{"formula": "SnC3Si6", "sg": "Cm", "xc": "DFT-PBEsol", "remark": "doubtful: the cell and its end members may not have kept one structure", "energy of mixing from Sn2Si3 and C2Si3 in the Cm structure [meV/atom]": -53.03}
{"formula": "SnCSi3", "sg": "Cm", "xc": "DFT-r2SCAN", "remark": "doubtful: the cell and its end members may not have kept one structure", "energy of mixing from Sn2Si3 and C2Si3 in the Cm structure [meV/atom]": -29.19}